Calculated properties

orthorhombic Y4GeO8 (space group Pnma, orthorhombic) by r²SCAN -> mean on site force constant (Y) 246 N/m, mean on site force constant (Ge) 574 N/m, mean on site force constant (O) 202 N/m
hexagonal HfBe5 (space group P6/mmm, hexagonal) by r²SCAN -> strongest Raman line 473 cm-1
trigonal CdZnTe2 (space group P3m1, trigonal) by r2SCAN+SOC -> undoped Seebeck coefficient (a, 600 K) -508 μV/K, undoped Seebeck coefficient (a, 900 K) -371 μV/K, undoped Seebeck coefficient (c, 600 K) -738 μV/K, undoped Seebeck coefficient (c, 900 K) -470 μV/K
Ta3SBr7 (space group Cm) by r2SCAN and r2SCAN+rVV10 -> electronic permittivity 5.96, ionic permittivity 1.41, refractive index 2.44, birefringence 0.484, reflectance below the gap 0.176, electronic polarisability 40.9 Å³ per formula unit
triclinic Hf2MoO6 (space group P-1, triclinic) by r2SCAN+U and HSE06 -> strongest infrared line 402 cm-1, strongest infrared line's intensity 2108 km/mol, total infrared intensity 10476 km/mol, highest polar longitudinal frequency 786 cm-1
monoclinic BaAgScSe3 (space group P2_1/m, monoclinic), at 300 K by r2SCAN+rVV10 -> lattice thermal conductivity within one 100 nm grain (a) 0.72 W/(m K), lattice thermal conductivity within one 100 nm grain (b) 1.4 W/(m K), lattice thermal conductivity within one 100 nm grain (c) 0.80 W/(m K)
Nb4CoP (space group P4/mcc) by r²SCAN -> highest phonon energy 43 meV
orthorhombic CaMg2Rh (space group Pnma, orthorhombic) by r²SCAN -> mean on site force constant (Ca) 63 N/m, mean on site force constant (Mg) 70 N/m, mean on site force constant (Rh) 73 N/m